Computed values

| compound | space group | system | theory | remark | electron affinity (EA) [eV] |
|---|---|---|---|---|---|
| ScFeCl6 | No. 146 | freestanding sheet, 2 layers | GGA-PBEsol | - | 6.64 |
| Ga2SeS | P3m1 | sheet, 1 layer | revPBE+D3 | doubtful | 3.57 |